First-principles data

| formula | system | functional | remark | titanium-fluorine distance in the transition-state geometry, for the bond that forms [Å] | length of the shortest of 3 scissile Ti-F bonds in the transition-state geometry [Å] | Ti–F separation at the saddle point (longest of 3 bonds broken in the reaction) [Å] | minimum possible magnitude of the TS imaginary frequency [cm⁻¹] |
|---|---|---|---|---|---|---|---|
| F-covered Ti(0001) (0.8 F atoms per nm² on the terrace) | etch step *Ti + *F → TiF(g) (the Ti is an adatom, and takes F from the terrace), 1.19 nm² cell | r2SCAN+rVV10 | r2SCAN+rVV10's magnetism here may be an artefact | 2.32 | 2.10 | 2.62 | 114 |